First-principles data

Q: What does RPBE//rev-vdW-DF2 give for CH$_3$CH(CH$_3$)N_ads → CH$_3$C(CH$_3$)N_ads + H_ads on aluminum-terminated NiAl(100)?
A: The activation energy from the adsorbed reactant is 0.31 eV.

Q: What does binary-encounter-Bethe (BEB) theory on Hartree-Fock orbitals with an ωB97M-V threshold give for gaseous FeOF (name: fluorooxoiron) (remark: not checked against measurements; its ionization threshold is unsure; a ground state's spin is unsure)?
A: The electron-impact ionisation rate coefficient for Maxwellian electrons at kT = 2 eV is 8.3e-17 m³/s, the electron-impact ionisation rate coefficient for Maxwellian electrons at kT = 3 eV is 7.7e-16 m³/s, the electron-impact ionisation rate coefficient for Maxwellian electrons at kT = 5 eV is 5.6e-15 m³/s and the electron-impact ionisation rate coefficient for Maxwellian electrons at kT = 10 eV is 3.2e-14 m³/s.

Q: What does r2SCAN with semicore states give for an O atom (bonded to 2 In and 1 Ga at 1.88 to 2.15 Å) in amorphous indium-gallium oxide (2:1 In:Ga) (pristine, quenched model 6) (remark: such values missed their lab check; a learned potential made the glass)?
A: The NQCC C_Q for ¹⁷O is 3.26 MHz.

Task: estimate the LAK ΔSCF on r2SCAN geometries result for a Hf atom (bonded to 5 O at 1.98 to 2.24 Å and 2 Pt at 3.03 to 3.06 Å; 3.6 Å from the defect's centre; 3.0 Å into the monoclinic HfO2(010) from the electrode's outer plane) at C on O's site (1.3 Å outside the electrode's outer plane) in a stack of Pt(111)/monoclinic HfO$_2$(010)/Pt(111) stack (remark: atoms' shifts narrowly missed their lab check; one small model of the interface; atoms move off their sites; the oxide's binding energies are probably too high).
Answer: Hf 4f binding energy relative to gas-phase HfF$_4$ (solid referenced to the Fermi level, gas to the vacuum level) -8.89 eV

Task: estimate the DD-r2SCAN result for Sc incorporated on the Hf sublattice in ordered Hf$_{0.5}$Zr$_{0.5}$O$_2$ [Pc] (net magnetization 1 μB (q = 0), 0 μB (q = -1)) (remark: the same atoms are lower as another defect; the host also self-traps holes; such values missed their lab check).
Answer: vertical absorption energy for exciting a valence band electron to the defect at charge 0 2.50 eV

Q: What does r²SCAN give for an O atom (of a hydroxyl; neighbours Zn at 1.94 Å (which has 4 O), Zn at 2.04 Å (4 O), Zn at 2.14 Å (4 O); H at 0.971 Å; 0.97 Å from the defect) at an O vacancy holding two H (charge +2; as one H on metal and a hydroxyl; the missing O was bonded to 1 Ga and 3 Zn; nearest metals Ga at 1.7 Å, Zn at 2.1 Å, Zn at 2.3 Å, Zn at 2.9 Å and Ga at 3.4 Å) in amorphous gallium-zinc oxide (1:2 Ga:Zn) (remark: not checked against measurements; a learned potential made the glass; without the cell's charged background, about 0.2 eV higher per unit of positive charge; with the core hole its sign may differ)?
A: The initial-state oxygen 1s core-electron binding energy minus its mean value in the film without defects is 1.29 eV and the initial-state O 1s core-level binding energy shift relative to the same atom in the defect-free structure is 2.17 eV.

Q: What does HSE give for Sn incorporated on the Al sublattice in sapphire (Al$_2$O$_3$) (net magnetization 1 μB (q = 0), 0 μB (q = -1)) (remark: one charge is never the lowest (negative U); such barriers missed their lab check, and real ones can be far lower)?
A: The classical activation energy for electron capture at charge 0, from the CC diagram is 0.13 eV and the E$_b$ (Marcus), electron capture, q = 0 is 0.12 eV.

Task: estimate the RPBE//rev-vdW-DF2 result for the elementary step RhCl(CO)(ads) → RhCl(ads) + CO(ads) on MnP-structured RhSi(011) (cell axes b < a < c) terminated by Si, at Si precoverage of 15.2 nm⁻² (1.58 nm² surface supercell) (remark: the barrier may be too high, as the path starts above the reactants' lowest state; the clean surface was searched harder than the layer; the clean surface's value is doubtful).
Answer: transition-state destabilization relative to the clean surface, both energies referenced to the gas (positive = less stable) -0.15 eV